Computed values

According to DFT (PBEsol), Zr<sub>2</sub>VW<sub>3</sub> (Cmmm) (keeping the Ta<sub>2</sub>VW<sub>3</sub> lattice) has a density of states within about 0.2 eV of the Fermi level of 0.971 states/eV per atom.
At the revPBE level, InGaNAs (R3m) shows a density of states within about 0.2 eV of the Fermi level of 0.278 states/eV per atom.